Calculated properties

(2×1)-reconstructed silicon (100) surface with one bromine atom bonded to each dimer atom, one impact of a neutral 50 eV Ar atom, incident at 30° from the normal, on a line that passes 1.73 Å from Br 2.1 Å above the top and 1.54 Å from Si 1.2 Å below the top, slab at 0 K
functional: r²SCAN molecular dynamics
remark: the slab is thin for this impact; one trajectory, not a mean
kinetic energy of the atoms that stay (at the run's end, after 564 fs): 7.37 eV
gain in potential energy (at the run's end, after 564 fs): 22.63 eV
energy carried off by the damping that stands for the surrounding solid (at the run's end, after 564 fs): 19.97 eV

clean (100) surface of MgO, one impact of a neutral 50 eV Ar atom, incident along the normal, on a line that passes 0.62 Å from O at the top and 1.48 Å from Mg at the top, slab at 0 K
functional: r²SCAN molecular dynamics
remark: one trajectory, not a mean
kinetic energy of the atoms that stay (at the run's end, after 351 fs): 8.68 eV
gain in potential energy (at the run's end, after 351 fs): 22.11 eV
energy carried off by the damping that stands for the surrounding solid (at the run's end, after 351 fs): 16.97 eV

clean (100) surface of Si0.5Ge0.5 with a p(2×2) arrangement of buckled dimers, one impact of a neutral 35 eV Ar atom, incident along the normal, on a line that passes 0.80 Å from Ge at the top and 1.81 Å from Ge 1.5 Å below the top, slab at 0 K
functional: r²SCAN molecular dynamics
remark: one trajectory, not a mean
kinetic energy of the atoms that stay (at the run's end, after 453 fs): 7.59 eV
gain in potential energy (at the run's end, after 453 fs): 15.68 eV
energy carried off by the damping that stands for the surrounding solid (at the run's end, after 453 fs): 8.07 eV